Crystal, Space group, Theory, E_f [eV atom⁻¹]
Ca11Si4O18S, I4/mmm, r2SCAN meta-GGA, -3.2
BaCd2As2, I4/mmm, r2SCAN meta-GGA, -0.7
BaBi3Po6, R-3m, r2SCAN+rVV10, -0.4
As2K3Tl3, Cmmm, r2SCAN meta-GGA, -0.2